Simulation summary

| Formula | Case | Theory | Remark | Result |
|---|---|---|---|---|
| SF₆ adsorbate on a dried a-SiO₂ slab with strained, exposed Si and 1.4 free OH groups/nm² | coverage 0.69 × 10¹⁴ cm⁻², molecular state | r2SCAN+rVV10 | one small patch, and a learned potential made the glass; the surface is metastable, as it has a lower form | deformation energy of the substrate 0.00 eV; adsorbate preparation energy 0.00 eV; interaction energy of the strained adsorbate and surface in the distortion/interaction analysis -0.37 eV; nonlocal correlation contribution to the adsorption energy (dispersion) -0.26 eV |
| octafluorocyclobutane adsorbed on bare α-Al2O3(0001) | coverage 0.73 × 10¹⁴ cm⁻², molecular state | r2SCAN+rVV10 | - | deformation energy of the substrate 0.06 eV; adsorbate preparation energy 0.07 eV; interaction energy of the strained adsorbate and surface in the distortion/interaction analysis -0.81 eV; nonlocal correlation contribution to the adsorption energy (dispersion) -0.33 eV |
| SiF₄ adsorbed on silicon (100)-(2×1) with one OH and one H on every dimer, the OH groups lined up on the same side of the row | coverage 0.85 × 10¹⁴ cm⁻², molecular state | r2SCAN+rVV10 | - | deformation energy of the substrate 0.03 eV; adsorbate preparation energy 0.06 eV; interaction energy of the strained adsorbate and surface in the distortion/interaction analysis -0.52 eV; nonlocal correlation contribution to the adsorption energy (dispersion) -0.21 eV; ΔZPE_ads 0.02 eV; harmonic wavenumber of the highest-frequency adsorbate mode 1027 cm⁻¹ |
| C₂H₄ on hydroxylated monoclinic HfO₂(1̄11) with 2.3 terminal and 2.3 bridging OH per nm² | coverage 0.76 × 10¹⁴ cm⁻², molecular state | r2SCAN+rVV10 | - | deformation energy of the substrate 0.07 eV; adsorbate preparation energy 0.01 eV; interaction energy of the strained adsorbate and surface in the distortion/interaction analysis -0.65 eV; nonlocal correlation contribution to the adsorption energy (dispersion) -0.23 eV; ΔZPE_ads 0.06 eV; harmonic wavenumber of the highest-frequency adsorbate mode 3243 cm⁻¹ |
| dicobalt hexacarbonyl tert-butylacetylene adsorbed on TiN(111), with a full layer of NH in the places of the next N | coverage 0.68 × 10¹⁴ cm⁻², molecular state | r2SCAN+rVV10 | an idealized termination | deformation energy of the substrate 0.04 eV; adsorbate preparation energy 0.12 eV; interaction energy of the strained adsorbate and surface in the distortion/interaction analysis -1.36 eV; nonlocal correlation contribution to the adsorption energy (dispersion) -0.78 eV |